First-principles data

r2SCAN run on omega-WB₂, gold on the tungsten site, 6.25% Au doping finished: lattice parameter a = 3.017 angstrom, c-axis length = 14.06 angstrom, ⟨dNN⟩ (dopant site, 10-fold coordination) = 2.488 angstrom, volume change per atom = 1.149 %
PBEsol run on NiIr₂Ge₄, (001) surface slab, thickness ≈ 11 Å, indices referred to the ordered cell, Ru substituted for the outermost Ir finished: calculated band gap = 0.0 eV
PBEsol run on Ni₁₄MnAs (#123), neutral vacant nickel site (site 1 of 5), supercell size: 32 atoms, reference: pure elements finished: energy of formation = 1.5 eV
SCAN+rVV10 run on HfS₂Br₂ (#12), 2D slab, 1 ML finished: electron affinity χ = 4.3 eV
PBEsol run on NiMoGe (#62) finished: volume per atom = 13 A^3/atom
r2SCAN+SOC run on Ti4GeSi (P4/mcc), (101) surface, 7.7 Å film finished: vacuum work function = 3.6 eV
r2SCAN+D3(BJ) run on MoWS₃Se (#12), 2D slab, 1 ML (remark: doubtful) finished: hole eff. mass (directional harmonic avg.) = 0.488 m_0
TM run on In3AlAs4 (R3m), neutral As vacancy (site 6 of 8), 48-atom cell, from the pure elements (remark: doubtful: it includes the strain energy of another functional's geometry) finished: energy of formation = 2.3 eV
mBEEF run on Zn₂SeO₃ (#224) finished: volume per atom = 13 A^3/atom
r2SCAN run on (110) PdNaKSe₂ surface (#36), 3.6 Å thick (remark: doubtful: it includes the strain energy of another functional's geometry) finished: specific surface energy = 0.6 J/m²
rVV10 run on (100) Zn₃Mg₂S₅ surface (#119), 7.7 Å thick finished: electron affinity χ = 3.8 eV
PBEsol run on Sr₂P (#227) finished: B0 = 20 GPa
PET-OMAD-S (machine-learned potential) run on PtRh₅ (#123) finished: enthalpy of formation = 0.0 eV per atom
SCAN+rVV10 run on NiCaPN, (100) surface slab, thickness ≈ 7 Å, indices referred to the ordered cell, Pb substituted for the outermost Ca finished: vacuum work function = 3.6 eV
r2SCAN run on LaRhNiSnSb (P4/nmm) (remark: doubtful) finished: average DOS within approximately ±0.2 eV of the Fermi level = 0.622 states/eV per atom
vdW-DF3-opt2 run on ScSbSe2Te, sheet (remark: doubtful) finished: electron affinity χ = 4.1 eV
PBEsol0 run on VKS₂O₈ (#148), neutral vacant oxygen site (4-fold site), 36 atoms per supercell finished: calculated energy gap between occupied and unoccupied states = 3.918 eV, net magnetic moment of the simulation cell (spin only) = 6 Bohr magnetons, maximum site-projected spin moment = 1.642 Bohr magnetons
WC run on Cd₃MgTe₄ (#38) finished: calculated max. energy gap near EF = 1.049 eV, calculated energy gap between occupied and unoccupied states = 1.049 eV
PET-OMAD-S+D3(BJ) (machine-learned potential) run on Hf3Zr2S5Se5 (Cm) finished: lowest ω_opt(Γ) (< 0 if imaginary) = 45.30 cm⁻¹
PET-MAD-S 1.6 (machine-learned potential) run on Sc4Te3Se (C2/m) finished: volume per atom = 24 A^3/atom
r2SCAN run on ZnCd₃S₄ (#38), neutral vacant cadmium site (site 1 of 2), 32 atoms per supercell finished: mean outward relaxation of the nearest neighbours around the defect = -0.070 angstrom, maximum host-atom displacement = 0.262 angstrom
r2SCAN run on SrGeN2 (I-42d), (110) surface, 4.0 Å film finished: electron affinity χ = 2.1 eV
MACE-MPA-0 (machine-learned potential) run on InZrY₂C (#123), cadmium on the indium site, 1 of 6 replaced finished: substitution energy = 0.9 eV
HSE12 run on AgCd2GaS4 (I-42m), (100) surface, 14.4 Å film finished: calculated band gap = 2.4 eV; vs experimental value: bulk AgCd2GaS4 (orthorhombic, Pmn21): optical gap 2.15 eV (300 K)